{"formula": "polar Pca2₁ phase of HfO2 with 3.12 cat.% Ba and compensating vacancies on 1.56% of O sites", "case": "(111) film at 0% biaxial strain, one quasi-random Hf31BaO63 cell, uniform polarization reversal with oxygen crossing the cation planes, through Pbcm", "xc": "r²SCAN", "remark": "the same calculation in r2SCAN+rVV10 missed its lab check; real films switch at far lower fields", "Ec,int from the path's maximum slope, forward direction [MV/cm]": 20.6, "intrinsic coercive field from the maximum slope of the switching path, backward [MV/cm]": 18.9}
{"formula": "Hf0.5Zr0.5O2 (Pca2₁)", "case": "(001) film at 0% biaxial strain, one quasi-random Hf16Zr16O64 cell, uniform polarization reversal through the tetragonal structure", "xc": "PBEsol", "remark": "the same calculation in r2SCAN+rVV10 missed its lab check; real films switch at far lower fields", "Ec,int from the path's maximum slope, forward direction [MV/cm]": 14.1, "intrinsic coercive field from the maximum slope of the switching path, backward [MV/cm]": 14.0}
{"formula": "polar orthorhombic (Pca21) Hf0.5Zr0.5O2 with S on 3.12% of the anion sites", "case": "stress-free, one quasi-random Hf16Zr16O62S2 cell, uniform polarization reversal through the tetragonal structure", "xc": "PBEsol", "remark": "the same calculation in r2SCAN+rVV10 missed its lab check; the tetragonal structure is distorted; real films switch at far lower fields", "Ec,int from the path's maximum slope, forward direction [MV/cm]": 15.5, "intrinsic coercive field from the maximum slope of the switching path, backward [MV/cm]": 17.2}
{"formula": "polar orthorhombic (Pca21) Hf0.5Zr0.5O2 with Sr on 6.25% of the cation sites and compensating vacancies on 3.12% of the O sites", "case": "stress-free, one quasi-random Hf15Zr15Sr2O62 cell, uniform polarization reversal with the polar and spacer layers swapping roles", "xc": "r2SCAN+rVV10", "remark": "this method missed its lab check; real films switch at far lower fields", "Ec,int from the path's maximum slope, forward direction [MV/cm]": 6.3, "intrinsic coercive field from the maximum slope of the switching path, backward [MV/cm]": 1.5}
{"formula": "Gd–Sc co-doped polar o-phase HfO2 (Pca2_1) with Gd on 6.25% and Sc on 6.25% of cation sites, compensated by vacancies on 3.12% of O sites", "case": "stress-free, one quasi-random Hf28Gd2Sc2O62 cell, uniform polarization reversal through the tetragonal structure", "xc": "r2SCAN+rVV10", "remark": "this method missed its lab check; real films switch at far lower fields", "Ec,int from the path's maximum slope, forward direction [MV/cm]": 10.6, "intrinsic coercive field from the maximum slope of the switching path, backward [MV/cm]": 7.7}
{"formula": "Y–Ga co-doped polar o-phase ZrO2 (Pca2_1) with Y on 3.12% and Ga on 3.12% of cation sites, compensated by vacancies on 1.56% of O sites", "case": "stress-free, one quasi-random Zr30YGaO63 cell, uniform polarization reversal through the tetragonal structure", "xc": "r2SCAN+rVV10", "remark": "this method missed its lab check; real films switch at far lower fields", "Ec,int from the path's maximum slope, forward direction [MV/cm]": 6.8, "intrinsic coercive field from the maximum slope of the switching path, backward [MV/cm]": 5.6}
{"formula": "polar orthorhombic (Pca21) HfO2 with Sr on 3.12% of the cation sites and compensating vacancies on 1.56% of the O sites", "case": "(111) film at -2% biaxial strain, one quasi-random Hf31SrO63 cell, uniform polarization reversal with the polar and spacer layers swapping roles", "xc": "PBEsol", "remark": "the same calculation in r2SCAN+rVV10 missed its lab check; real films switch at far lower fields", "Ec,int from the path's maximum slope, forward direction [MV/cm]": 14.4, "intrinsic coercive field from the maximum slope of the switching path, backward [MV/cm]": 8.3}
{"formula": "w-GaN:Sc with Sc at 33.3% of cation sites", "case": "(0001) film at +2% biaxial strain, one quasi-random Ga32Sc16N48 cell, uniform polarization reversal through the layered hexagonal structure", "xc": "LDA", "remark": "the same calculation in r2SCAN+rVV10 missed its lab check; real films switch at far lower fields", "Ec,int from the path's maximum slope, forward direction [MV/cm]": 18.2, "intrinsic coercive field from the maximum slope of the switching path, backward [MV/cm]": 18.2}
{"formula": "polar Pca2₁ phase of Hf0.5Zr0.5O2 with 6.25 cat.% Al and compensating vacancies on 1.56% of O sites", "case": "(001) film at -2% biaxial strain, one quasi-random Hf15Zr15Al2O63 cell, uniform polarization reversal through the tetragonal structure", "xc": "PBEsol", "remark": "the same calculation in r2SCAN+rVV10 missed its lab check; real films switch at far lower fields", "Ec,int from the path's maximum slope, forward direction [MV/cm]": 8.9, "intrinsic coercive field from the maximum slope of the switching path, backward [MV/cm]": 5.3}
{"formula": "wurtzite-phase GaN in which 2.08% vacancies on the cation sublattice are compensated by 2.08% vacancies on the nitrogen sublattice", "case": "stress-free, Ga47N47 cell, uniform polarization reversal through the layered hexagonal structure", "xc": "r²SCAN", "remark": "the same calculation in r2SCAN+rVV10 missed its lab check; real films switch at far lower fields", "Ec,int from the path's maximum slope, forward direction [MV/cm]": 39.7, "intrinsic coercive field from the maximum slope of the switching path, backward [MV/cm]": 39.7}
{"formula": "polar Pca2₁ phase of ZrO2 with 12.5 cat.% Ga and compensating vacancies on 3.12% of O sites", "case": "stress-free, one quasi-random Zr28Ga4O62 cell, uniform polarization reversal with oxygen crossing the cation planes, through Pbcm", "xc": "r²SCAN", "remark": "the same calculation in r2SCAN+rVV10 missed its lab check; the polar phase is strongly distorted; includes an atom's hop to another site; real films switch at far lower fields", "Ec,int from the path's maximum slope, forward direction [MV/cm]": 16.7, "intrinsic coercive field from the maximum slope of the switching path, backward [MV/cm]": 14.1}
{"formula": "N-substituted o-HfO2 (Pca2₁, polar) with N on 6.25% of anion sites and compensating vacancies on 3.12% of O sites", "case": "stress-free, Hf32O58N4 cell, uniform polarization reversal with the polar and spacer layers swapping roles", "xc": "r2SCAN+rVV10", "remark": "this method missed its lab check; real films switch at far lower fields", "Ec,int from the path's maximum slope, forward direction [MV/cm]": 9.1, "intrinsic coercive field from the maximum slope of the switching path, backward [MV/cm]": 7.5}
{"formula": "w-GaN:Er with Er at 33.3% of cation sites", "case": "stress-free, one quasi-random Ga32Er16N48 cell, uniform polarization reversal through the layered hexagonal structure", "xc": "r2SCAN+rVV10", "remark": "this method missed its lab check; real films switch at far lower fields", "Ec,int from the path's maximum slope, forward direction [MV/cm]": 22.9, "intrinsic coercive field from the maximum slope of the switching path, backward [MV/cm]": 23.0}
{"formula": "w-AlN:Y with Y at 8.33% of cation sites", "case": "stress-free, one quasi-random Al44Y4N48 cell, uniform polarization reversal through the layered hexagonal structure", "xc": "LDA", "remark": "the same calculation in r2SCAN+rVV10 missed its lab check; real films switch at far lower fields", "Ec,int from the path's maximum slope, forward direction [MV/cm]": 25.0, "intrinsic coercive field from the maximum slope of the switching path, backward [MV/cm]": 24.9}
{"formula": "wurtzite-type AlN with magnesium substituted on 16.7% and hafnium on 16.7% of the cation sites", "case": "stress-free, one quasi-random Al32Mg8Hf8N48 cell, uniform polarization reversal through the layered hexagonal structure", "xc": "r2SCAN+rVV10", "remark": "this method missed its lab check; real films switch at far lower fields", "Ec,int from the path's maximum slope, forward direction [MV/cm]": 14.8, "intrinsic coercive field from the maximum slope of the switching path, backward [MV/cm]": 14.5}
{"formula": "w-AlN:Y with Y at 16.7% of cation sites", "case": "(0001) film at 0% biaxial strain, one quasi-random Al40Y8N48 cell, uniform polarization reversal through the layered hexagonal structure", "xc": "r2SCAN+rVV10", "remark": "this method missed its lab check; real films switch at far lower fields", "Ec,int from the path's maximum slope, forward direction [MV/cm]": 33.7, "intrinsic coercive field from the maximum slope of the switching path, backward [MV/cm]": 33.2}
{"formula": "polar orthorhombic HfO2 doped with 75% Zr (cation-site basis), dopant-ordered by filling adjacent cation planes perpendicular to the Pca2_1 c axis in turn", "case": "stress-free, Zr24Hf8O64 cell, uniform polarization reversal with oxygen crossing the cation planes, through Pbcm", "xc": "r2SCAN+rVV10", "remark": "this method missed its lab check; real films switch at far lower fields", "Ec,int from the path's maximum slope, forward direction [MV/cm]": 14.6, "intrinsic coercive field from the maximum slope of the switching path, backward [MV/cm]": 14.6}
{"formula": "polar Pca2₁ phase of HfO2 with 6.25 cat.% Pb and compensating vacancies on 3.12% of O sites", "case": "stress-free, one quasi-random Hf30Pb2O62 cell, uniform polarization reversal with oxygen crossing the cation planes, through Pbcm", "xc": "LDA", "remark": "the same calculation in r2SCAN+rVV10 missed its lab check; real films switch at far lower fields", "Ec,int from the path's maximum slope, forward direction [MV/cm]": 19.1, "intrinsic coercive field from the maximum slope of the switching path, backward [MV/cm]": 18.7}
{"formula": "polar orthorhombic (Pca21) ZrO2 with Y on 6.25% of the cation sites and compensating vacancies on 1.56% of the O sites", "case": "(111) film at -3% biaxial strain, one quasi-random Zr30Y2O63 cell, uniform polarization reversal through the tetragonal structure", "xc": "r²SCAN", "remark": "the same calculation in r2SCAN+rVV10 missed its lab check; real films switch at far lower fields", "Ec,int from the path's maximum slope, forward direction [MV/cm]": 7.8, "intrinsic coercive field from the maximum slope of the switching path, backward [MV/cm]": 6.1}
{"formula": "polar Pca2₁ phase of Hf0.5Zr0.5O2 with 6.25 cat.% Y and compensating vacancies on 1.56% of O sites", "case": "(001) film at -3% biaxial strain, one quasi-random Hf15Zr15Y2O63 cell, uniform polarization reversal with oxygen crossing the cation planes, through Pbcm", "xc": "r2SCAN+rVV10", "remark": "this method missed its lab check; real films switch at far lower fields", "Ec,int from the path's maximum slope, forward direction [MV/cm]": 18.0, "intrinsic coercive field from the maximum slope of the switching path, backward [MV/cm]": 15.9}
{"formula": "polar Pca2₁ phase of ZrO2 with 3.12 cat.% Si", "case": "stress-free, one quasi-random Zr31SiO64 cell, uniform polarization reversal with oxygen crossing the cation planes, through Pbcm", "xc": "PBEsol", "remark": "the same calculation in r2SCAN+rVV10 missed its lab check; real films switch at far lower fields", "Ec,int from the path's maximum slope, forward direction [MV/cm]": 17.1, "intrinsic coercive field from the maximum slope of the switching path, backward [MV/cm]": 17.1}
{"formula": "w-GaN:Y with Y at 16.7% of cation sites", "case": "stress-free, one quasi-random Ga40Y8N48 cell, uniform polarization reversal through the layered hexagonal structure", "xc": "r²SCAN", "remark": "the same calculation in r2SCAN+rVV10 missed its lab check; real films switch at far lower fields", "Ec,int from the path's maximum slope, forward direction [MV/cm]": 30.3, "intrinsic coercive field from the maximum slope of the switching path, backward [MV/cm]": 30.2}
{"formula": "polar o-HfO2 co-doped with cation-site Sc (6.25%) and anion-site F (3.12%)", "case": "stress-free, one quasi-random Hf30Sc2O62F2 cell, uniform polarization reversal with the polar and spacer layers swapping roles", "xc": "r²SCAN", "remark": "the same calculation in r2SCAN+rVV10 missed its lab check; another path to the same state is lower; real films switch at far lower fields", "Ec,int from the path's maximum slope, forward direction [MV/cm]": 18.5, "intrinsic coercive field from the maximum slope of the switching path, backward [MV/cm]": 17.7}
{"formula": "polar Pca2₁ phase of ZrO2 with 6.25 cat.% Al and compensating vacancies on 1.56% of O sites", "case": "(111) film at 0% biaxial strain, one quasi-random Zr30Al2O63 cell, uniform polarization reversal with oxygen crossing the cation planes, through Pbcm", "xc": "LDA", "remark": "the same calculation in r2SCAN+rVV10 missed its lab check; real films switch at far lower fields", "Ec,int from the path's maximum slope, forward direction [MV/cm]": 16.6, "intrinsic coercive field from the maximum slope of the switching path, backward [MV/cm]": 15.1}